Calculated properties

GaAlInP3 (Cm, No. 8); PET-OMAD-S+D3(BJ) (machine-learned potential); formation energy per atom -0.33 eV atom⁻¹
NaLiB2O4 (C2, No. 5); LAK (remark: doubtful: it includes the strain energy of another functional's geometry); formation energy per atom -2.46 eV atom⁻¹
LaCo4B4 (P42/n); PBE; formation energy per atom -0.45 eV atom⁻¹
Li2TaNbS6 (R3); MACE-MPA-0 (machine-learned potential); formation energy per atom -0.91 eV atom⁻¹
ordered Sr0.5Ca0.5H2 (Pmn2_1, No. 31); r²SCAN; formation energy per atom -0.65 eV atom⁻¹
La4N2O3 (Pnnm, No. 58); MACE-MPA-0+D3(BJ) (machine-learned potential); formation energy per atom -2.62 eV atom⁻¹
GeHf2C2Sn (Imm2, No. 44); r²SCAN (remark: doubtful: it includes the strain energy of another functional's geometry); formation energy per atom 0.01 eV atom⁻¹
RuCuAl (F-43m, No. 216); LDA; formation energy per atom 0.24 eV atom⁻¹
Ce2SiGe (Pmn21); SevenNet-l3i5 (machine-learned potential); formation energy per atom -0.67 eV atom⁻¹
CoCuAl (P3m1, No. 156); PET-OMat-S (machine-learned potential); formation energy per atom -0.03 eV atom⁻¹
SrFI (P6_3/mmc, No. 194); PBE; formation energy per atom -2.84 eV atom⁻¹
Mo3ReS8 (Imm2, No. 44); vdW-DF; formation energy per atom -0.88 eV atom⁻¹
ZrSi3O8 (Fmm2, No. 42); SevenNet-l3i5 (machine-learned potential); formation energy per atom -2.86 eV atom⁻¹
Ti7NiSi8 (Cm, No. 8); MACE-MPA-0 (machine-learned potential); formation energy per atom -0.66 eV atom⁻¹
CrVO4 (Cmmm, No. 65); PBEsol; formation energy per atom -2.25 eV atom⁻¹
Zr4TaC5 (I4/mmm); PBEsol; formation energy per atom -0.89 eV atom⁻¹